DFT results

formula; symmetry; method; result
Bi3La3Ca2; #193; r²SCAN+rVV10; volume 33.0 Å³ per atom
FeAgF5; #15; r²SCAN+U; "hole mass (along b) 1.2 m_e; hole mass (at 17° from a) 2.5 m_e; hole mass (at 17° from the normal to the ab plane) 8.3 m_e"
TcO2F; Imma; r2SCAN meta-GGA; "colour CIELAB (L*) 82; colour CIELAB (a*) -13; colour CIELAB (b*) 45; colour CIELAB (C*) 47"
Sn2Au2PuBa; #164; r2SCAN meta-GGA; calculated band gap with spin-orbit coupling 0.00 eV